Computed values

At the PET-MAD-S 1.6+D3(BJ) (machine-learned potential) level, cubic barium tin fluoride (BaSnF6) [Fm-3m] (biaxially strained by +0.8% in the (111) plane) shows an energy relative to the unstrained cell of 0.194 meV/atom and a mean in-plane stress, positive in tension of 0.143 GPa.